Mn6Co5Ge in Cmmm by r²SCAN+DMFT at 600 K with a fixed double counting, paramagnetic → gap in the paramagnetic DMFT spectral function 0.0 eV, max. local √⟨m_z²⟩ (DMFT) 3.43 μB, maximum single-axis long-lived local moment of the paramagnetic phase from DMFT 3.18 μB
ordered Mg0.75Zn0.25S in Pmn21, orthorhombic, (010) slab by r²SCAN → E_surf 0.55 J/m²